Computed values

Bi2InSb3Te9 (Cm), sheet, 2 layers by PBE+D3(BJ) → calculated Eg 0.23 eV
HfPtSe2Te2, neutral Te vacancy (next to 1 Hf and 2 Pt) in a sheet, 36-atom cell, from the pure elements by PBE (remark: doubtful: it includes the strain energy of another functional's geometry) → E_form 0.98 eV
ZrGeSb (P4/nmm), (101) surface, 6.9 Å film by LDA → calculated Eg 0.00 eV
rhombohedral In2GaAlSb4 (R3m), (11-20) face, t_film = 9.1 Å by revPBE (remark: doubtful: it includes the strain energy of another functional's geometry) → surface energy 0.33 J/m2
tetragonal CsMn2P2 (I4/mmm), Cu on the Mn site (Cu_Mn), with 25% copper by PBE (remark: doubtful) → D(E) averaged from about 0.4 eV below to about 0.4 eV above EF 0.583 states/eV per atom, degree of spin polarisation around EF -14.85 %, M_tot per cell 2.402 Bohr magnetons, maximum spin magnetic moment on a single atom 2.210 Bohr magnetons
CrB-type VB (Cmcm), (001) surface, 7.4 Å film by PBEsol → D(E) averaged from about 0.2 eV below to about 0.2 eV above EF 0.430 states/eV per atom
cubic CdH2 (Fm-3m), (111) face, t_film = 8.8 Å by PBEsol (remark: doubtful: it includes the strain energy of another functional's geometry) → surface energy 0.16 J/m2
monoclinic CdZnMoWO8 (P2) by PBEsol → density ρ 6.922 g/cc, mean distance to the closest neighbouring atom 1.885 Å, length of lattice vector a 4.840 Å, b-axis lattice constant 5.825 Å, c-axis lattice parameter 4.983 Å, lattice parameter β (conventional cell) 90.75 deg
rhombohedral MnFeCo3Ni3 (R-3m), neutral antisite Fe on the Mn sublattice (Fe_Mn), 32-site supercell, all Δμ = 0 relative to the elemental phases by PBEsol → E_form -0.27 eV
monoclinic ordered Sn0.5Ge0.5Se2 (P2/m), free-standing 2D crystal, 2-layer stack by PBE+D3(BJ) → cleavage energy Ecl 0.38 J/m2
rhombohedral MgZn3S3Se (R3m), In on the Zn site (In_Zn) (next to 4 S), 1 out of 12 by PBEsol → length of lattice vector a 3.933 Å, c-axis lattice parameter 38.39 Å, average distance from the impurity site to the 4 nearest atoms 2.579 Å, change in average atomic volume 2.853 %
rhombohedral ordered Sn0.5Ge0.25Si0.25 (R-3m) by PBEsol → formation energy from the elements 0.13 eV per atom